Computed values

r²SCAN+SOC predicts that a (100)-oriented AuAg₄In surface (space group C2/m, monoclinic) (8.7 Å slab) (remark: doubtful: it includes the strain energy of another functional's geometry) has a surface energy γ of 0.94 J/m².

PBEsol+SOC predicts that a (001)-oriented MoCo₂ surface (space group Cmcm, orthorhombic) (4.1 Å slab) has a surface energy γ of 2.83 J/m².

r2SCAN gives the (11-20) surface of Nb4B2SnAs (space group P-6m2) (6.6 Å film) a surface energy γ of 2.55 J/m².

MS1 predicts that a (100)-oriented BiSb₃Se₆ surface (space group P2₁/m, monoclinic) (11.4 Å slab) (remark: doubtful: it includes the strain energy of another functional's geometry) has a surface energy γ of 0.16 J/m².

r2SCAN predicts that a (100)-oriented ordered InP₀.₅As₀.₅ surface (space group Pmn2₁, orthorhombic) (6.3 Å slab) has a surface energy γ of 0.70 J/m².

PET-OMAD-S (machine-learned potential) gives a (100)-oriented Ta₂Mo surface (space group C2/m, monoclinic) (4.0 Å slab) a surface energy γ of 3.04 J/m².

HSE06 gives a (100)-oriented La₅IrGa₂ surface (space group Pbam, orthorhombic) (11.9 Å slab) (remark: doubtful: it includes the strain energy of another functional's geometry) a surface energy γ of 0.71 J/m².

BEEF-vdW predicts that a (100)-oriented Y₂ScIn₂ surface (space group P4/mbm, tetragonal) (7.8 Å slab) (remark: doubtful: it includes the strain energy of another functional's geometry) has a surface energy γ of 1.29 J/m².

PBEsol predicts that a (100)-oriented Lu₂TlF₇ surface (space group Cmmm, orthorhombic) (6.9 Å slab) has a surface energy γ of 0.40 J/m².

HISS predicts that a (100)-oriented YPt₃As surface (space group I4mm, tetragonal) (8.0 Å slab) (remark: doubtful: it includes the strain energy of another functional's geometry) has a surface energy γ of 1.52 J/m².

rev-vdW-DF2 gives a (110)-oriented Sc₂InAlN₄ surface (space group P4mm, tetragonal) (11.1 Å slab) (remark: doubtful: it includes the strain energy of another functional's geometry) a surface energy γ of 1.05 J/m².

MACE-MPA-0 (machine-learned potential) gives the (110) surface of Ca2V2O7 (space group C2/m) (11.2 Å film) a surface energy γ of 0.52 J/m².